zinc-blende GaAs (F-43m, No. 216), complex of a substitutional Si impurity at the Ga site and an As-on-Ga antisite (Si_Ga–As_Ga), charge +1, atom: As with 4 As at 2.53 to 2.73 Å, part of the defect
functional: HSE06 ΔSCF on r2SCAN geometries
remark: such values missed their lab check; one k-point can split like atoms by about 0.3 eV
As 3d XPS chemical shift relative to the defect-free host: 1.10 eV

Al2O3/As-terminated In0.5Ga0.5As(001), As atom (bonded to 1 Ga at 2.47 Å, 1 As at 2.50 Å and 1 In at 2.65 Å; 5.1 Å from the defect's centre; 0.9 Å into the In0.5Ga0.5As from the interface) at a regular As-As bond with added F (charge -1; 0.2 Å into the In0.5Ga0.5As from the interface) in a stack
functional: HSE06 ΔSCF
remark: atoms' shifts narrowly missed their lab check; one small model of the interface; the alloy is an ordered stand-in; the passivant doesn't stay bonded at the defect
As 3d chemical shift relative to the same atom in the absence of the defect: -0.14 eV